Simulation summary

DD-r²SCAN predicts that the complex formed by a substitutional Zr impurity at the Hf site and the O vacancy in monoclinic HfO2 (on O bonded to 4 Hf at 2.20 Å on average, magnetization 1 μB per cell at charge -1 and 0 μB per cell at charge -2) (remark: the spin is unsure; the host also self-traps holes; such values missed their lab check) has an emission width at 0 K (hole capture at charge -2) of 0.46 eV.